Q: What does DD-PBE0 give for interstitial H in amorphous In-Sn-Zn oxide (In:Sn:Zn = 3:1:2) (145-atom sample no. 3, Fermi level at the conduction band minimum, against ½H2) (remark: a learned potential made the glass; the activation energy is too high, to judge by measurements on In-Ga-Zn oxides)?
A: The lowest formation energy plus long-range migration barrier (charge +1) is 0.13 eV.